First-principles data

compound	symmetry	case	method	calculated energy band gap [eV]
Bi$_{2}$Sb$_{4}$SeTe$_{8}$	Cm, #8	two-dimensional crystal, 1 layer	HSEsol	1.10
(1 1 0) Zn$_{5}$CuAg$_{4}$ surface	P4/mmm, #123	8.4 Å film	DFT-HSE06	0.00
Ag$_{4}$SiO$_{4}$ (silver orthosilicate)	P4$_{2}$/n, #86	(0 0 1) face, 9.3 Å film	DFT-r2SCAN	0.67
Mo$_{4}$W$_{5}$	-	(100) thin film, about 9 Å thick, with Ta for the outermost W	DFT-HSE06	0.00
YSc4Hf	Amm2	(110) surface, 8.3 Å film	DFT-HSE06	0.00
ordered Ba$_{0.5}$Sr$_{0.5}$YF$_{5}$	C2/m, #12	-	DFT-r2SCAN	7.08
SrCa8Bi6	R-3	(10-11) surface, 14.8 Å film	HISS+SOC	0.79
SnMgLi$_{2}$Se$_{3}$S	Pc, #7	-	PBE0	3.72
Ta3Te2	I4/mmm	sheet, 1 layer	rev-vdW-DF2	0.00
BaZnO$_{2}$ (barium zincate)	Cmcm, #63	-	MS1	2.57
(11$\bar{2}$0) PdPtLa$_{2}$ surface	R$\bar{3}$m, #166	6.3 Å film	DFT-HSE06	0.00
(10$\bar{1}$0) AlTi$_{2}$ surface	P6$_{3}$/mmc, #194	3.9 Å film	r²SCAN+rVV10	0.00